Simulation summary

According to r2SCAN+rVV10, CaSiBr (P6₃/mmc) has a magnetic moment of 0.00 μB/atom.
At the r²SCAN level, CuTi₄N₃ (P6₃/mmc) shows a magnetic moment of 0.00 μB/atom.
At the r2SCAN+rVV10 level, CdCl2-type CdBr2 (R-3m) shows a magnetic moment of 0.00 μB/atom.
According to r2SCAN+rVV10, Chevrel-phase Mo₃Te₄ has a magnetic moment of 0.00 μB/atom.
According to r²SCAN, Sr(NH2)2 (I41/amd) has a magnetic moment of 0.00 μB/atom.
According to r²SCAN, Pd₂Te (Fm3̄m) has a magnetic moment of 0.00 μB/atom.
At the optB86b-vdW level, AsTeI (P3m1) shows a magnetic moment of 0.00 μB/atom.
At the HSE06 level, AgAuO₂ (P2₁/c) shows a magnetic moment of 0.00 μB/atom.
According to r²SCAN, BaTaO2N (Ima2) has a magnetic moment of 0.00 μB/atom.
According to r2SCAN+rVV10, Tl₂BeSiTe₄ (I4̄2m) has a magnetic moment of 0.00 μB/atom.
At the r²SCAN level, kyanite-type Al2GeO5 (P-1) shows a magnetic moment of 0.00 μB/atom.
According to r2SCAN+rVV10, BaCu₄S₃ (Cmcm) has a magnetic moment of 0.00 μB/atom.
According to r2SCAN+rVV10, Bi3Se4Br (C2/m) has a magnetic moment of 0.00 μB/atom.
At the r2SCAN+rVV10 level, HgInSb (P6₃/mmc) shows a magnetic moment of 0.00 μB/atom.
According to r²SCAN, SeOCl₂ (Pmn2₁) has a magnetic moment of 0.00 μB/atom.
According to PBE, HfVRu2 (P4/mmm) has a magnetic moment of 0.14 μB/atom.